Simulation summary

ZnCu₂Ba₂O₂S₂ (I4/mmm) was studied in HLE17, where its computed min. direct gap equals 1.626 eV.
Within rSCAN, MgCa₃Si₆ (Pm) is found to have a computed band gap of 0.00 eV.
HgRbBr₃ (Pm3̄m) (constrained to the CsHgBr₃ lattice) was studied in r2SCAN, where its average nearest-neighbor distance equals 3.037 Å and its average distance from the Rb site to its 12 nearest neighbors equals 3.966 Å.
ZnLiNaO₂ (P3m1) (under uniaxial strain of -1.2% in the [0001] direction) was studied in vdW-DF, where its me* equals 0.28 m₀.